DFT results

Compound & Symmetry & Theory & m$_e$* [mₑ] \\
\hline
monoclinic Y$_5$GaN$_6$ (yttrium gallium nitride) & P2/m & r2SCAN meta-GGA & 0.26 \\
rhombohedral HfTeCl$_2$ & R3m & DFT (PBEsol) & 0.57 \\